Simulation summary

r2SCAN gives a Cd atom occupying an Al lattice site (CdAl) (next to 4 Ag and 8 Al) in Al4Ag3 (I4/mmm) (1/20 substitution) a unit cell dimension a of 2.869 Å, a c-axis length of 28.22 Å, a mean dopant–neighbour distance over the 12 closest atoms of 2.885 Å and a per-atom volume change ΔV/V0 of 1.004 %.